DFT results

According to r²SCAN+rVV10, the barium indium selenide Ba2In2Se5 [No. 61] has a magnetic moment per atom of 0.00 μB per atom.
At the r2SCAN meta-GGA level, the Th-Ru compound ThRu3 [No. 63] shows an E_form of -0.14 eV per atom.